DFT results

At the r2SCAN level, Ti15OsSi16 (Cm) shows a net moment of 0.00 μB/atom.

At the optB86b-vdW level, BiOS (I4/mmm, tetragonal) shows a net moment of 0.00 μB/atom.

At the r2SCAN level, Y2AlSi2 (Immm) shows a net moment of 0.00 μB/atom.

At the r2SCAN level, Fe7Ni5 (Cmmm) shows a net moment of 1.95 μB/atom.

At the r2SCAN level, tetragonal InTe shows a net moment of 0.00 μB/atom.

According to PBEsol, Ti5P3 (P63/mcm) has a net moment of 0.00 μB/atom.

At the r2SCAN+rVV10 level, Fe2S3 (Cc) shows a net moment of 0.00 μB/atom.

According to r2SCAN, W5Re (Cmmm) has a net moment of 0.00 μB/atom.

According to HSE06+D3, Cu2BeGeTe4 (I-42m, tetragonal) has a net moment of 0.00 μB/atom.

According to r2SCANh, Ba8Cr7SbF40 (P1, triclinic) (remark: the magnetic order is undecided) has a net moment of 0.05 μB/atom.

According to r2SCAN, CaPt3P (P4/nmm, tetragonal) has a net moment of 0.00 μB/atom.

According to revTPSS, ordered Zr0.5Ti2.5N2 (C2/m, monoclinic) has a net moment of 0.00 μB/atom.

At the HSE06 level, perovskite LuGaO3 (Pnma, orthorhombic) shows a net moment of 0.00 μB/atom.

At the PBEsol level, Sc6AsSe5 (C2/m) shows a net moment of 0.00 μB/atom.

At the r2SCAN level, β-CsBiS2 (P21/c) shows a net moment of 0.00 μB/atom.

At the r2SCAN level, Bi6NpO12 (R-3, rhombohedral) (remark: the magnetic order is undecided) shows a net moment of 0.05 μB/atom.

According to r2SCAN, K2TeO3 (P-3, trigonal) has a net moment of 0.00 μB/atom.

According to PBEsol, Zr3Ta2C5 (R-3m) has a net moment of 0.00 μB/atom.

At the r2SCAN level, Hf20Ag3PbSn12 (P-31m, trigonal) shows a net moment of 0.00 μB/atom.

According to r2SCAN+rVV10, BaZr4S8 (R-3m, rhombohedral) has a net moment of 0.00 μB/atom.

At the r2SCAN+rVV10 level, CaTe3O8 (C2/c) shows a net moment of 0.00 μB/atom.

At the r2SCAN+rVV10 level, Y2AgTe (Cmcm, orthorhombic) shows a net moment of 0.00 μB/atom.

According to r2SCAN+rVV10, TlScZrSe5 (Cmcm, orthorhombic) has a net moment of 0.00 μB/atom.

According to r2SCAN, Pb2SiSe4 (P21/c, monoclinic) has a net moment of 0.00 μB/atom.

According to r2SCAN, Cu2ZnAl (Pmm2, orthorhombic) has a net moment of 0.00 μB/atom.

According to r2SCAN+rVV10, Sn5SbTe4 (I4/mmm, tetragonal) has a net moment of 0.00 μB/atom.

According to r2SCAN+rVV10, Er2MgS4 (Fd-3m, cubic) (remark: 4f moments left out) has a net moment of 0.00 μB/atom.

At the PBEsol level, Ti3SnN2 (P63/mmc) shows a net moment of 0.00 μB/atom.

At the r2SCAN+rVV10 level, CdZnGa4S8 (P-4, tetragonal) shows a net moment of 0.00 μB/atom.

According to r2SCAN, Nb10Ge6B (P-31m, trigonal) has a net moment of 0.00 μB/atom.

At the r2SCAN level, NaLa(CO3)2 (Pmc21, orthorhombic) shows a net moment of 0.00 μB/atom.

According to r2SCAN, Sn5(AsO4)3F (P63/m, hexagonal) has a net moment of 0.00 μB/atom.